ordered LaTeBr<sub>0.5</sub>Cl<sub>0.5</sub> in Pmc2<sub>1</sub>, orthorhombic, SL with (m, n) = (1, 1)
functional: PBE
electron band mass: 0.56 m₀

ordered In<sub>0.5</sub>Ga<sub>0.5</sub>S<sub>0.5</sub>Te<sub>0.5</sub>, nanosheet, parallel-stacked bilayer, S on top of Ga
functional: LDA
remark: doubtful
CBM depth below vacuum: 4.1 eV

B<sub>2</sub>CTe, nanosheet
functional: LDA
remark: doubtful: it includes the strain energy of another functional's geometry
formation energy from the elements: 0.8 eV per atom

ordered Mg<sub>0.25</sub>Zn<sub>0.25</sub>Cd<sub>0.5</sub>Te in P-4m2, tetragonal, SL with (m, n) = (1, 1)
functional: LDA
electron band mass: 0.09 m₀